Calculated properties

A neutral vacancy on the francium sublattice (V_Fr) in FrAt [Pm-3m, cubic] (32 atoms per supercell) was studied in DFT (r2SCAN), where its calculated maximum bandgap in the neighbourhood of the Fermi energy equals 3.217 eV and its calculated occupied-unoccupied gap equals 0.000 eV.
Within PBE0, TaVO5 [Pnma, orthorhombic] is found to have a calculated maximum bandgap in the neighbourhood of the Fermi energy of 4.406 eV and a calculated occupied-unoccupied gap of 4.406 eV.